At the r2SCAN+D3(BJ) level, C6H14N4O4Te2 (P-1) (remark: doubtful) shows an electron effective mass m* of 3.34 m0.

At the r2SCAN level, B8P6SbAs (Amm2) (uniaxial [001] strain of -3.6%) shows an electron effective mass m* of 0.29 m0.

According to r2SCAN, K2MgC2O6 (R-3m) has an electron effective mass m* of 1.13 m0.

According to r2SCAN+D3(BJ), C28H12F4N4O2S2 (P-1) (external pressure of 3 GPa) (remark: doubtful: two programs disagree under rVV10) has an electron effective mass m* of 1.31 m0.

At the HSE06+D3 level, CdI2-type HfSe2 (uniaxial ε_[0001] = +3%, ε_⊥ = 0) shows an electron effective mass m* of 0.46 m0.

According to rev-vdW-DF2, Br3F (Cmc2_1) (external pressure of 6 GPa) has an electron effective mass m* of 0.31 m0.

At the GAM level, LiGeBiSe3 (P3m1) shows an electron effective mass m* of 0.33 m0.

According to r2SCAN, GaAl4PAs4 (R3m) (+2.25% shear strain between [1-100] and [11-20]) has an electron effective mass m* of 0.34 m0.

At the HSE06 level, fergusonite NbLuO4 (C2/c) (uniaxial [010] strain of -2%) (remark: doubtful) shows an electron effective mass m* of 1.44 m0.

At the r2SCAN+D3(BJ) level, C6H12Cl2HgN4Te3 (P-1) shows an electron effective mass m* of 2.14 m0.

At the PBEsol level, SiO2 (P2_1/c) shows an electron effective mass m* of 0.51 m0. In the lab, SiO2 (amorphous) shows an electron mass of 0.5 m_e (film, tunnelling effective mass, thermally grown thin oxide, Fowler-Nordheim tunnelling).

At the PBEsol level, Cu2Rb2STe (Amm2) shows an electron effective mass m* of 0.33 m0.